Simulation summary

amorphous SiO2 with 4.1 OH per nm², reaction O-[C4H12NSi]* + HfCp2Cl2 → O-Hf(C5H5)2Cl* + [C4H12NSi]Cl (HfCp2Cl2 = dichlorobis(cyclopentadienyl)hafnium) at a full inhibitor layer of bis(dimethylamino)dimethylsilane (bound by SiMe2(NMe2)2 + H* → SiC4H12N* + C2H7N; 2.1 per nm²), less one molecule per cell,, 1.45 nm² cell by optB88-vdW//r2SCAN+rVV10 (remark: not checked against measurements; a spectator ligand has slipped on or left its metal; one patch of a glass that a learned potential made; the reference layer relaxed to a lower form; the slab has a lower form) -> energy of the transition state with respect to the separated reactants 1.75 eV, energy barrier with respect to the adsorbed state 2.87 eV